Within binary-encounter-Bethe (BEB) theory on Hartree-Fock orbitals with an ωB97M-V threshold, gaseous Ca(O2CH)2 (name: bis(formato)calcium) (remark: not checked against measurements) is found to have an electron-impact ionization rate coefficient (Maxwellian electrons, kT = 2 eV) of 1.1e-16 m³/s.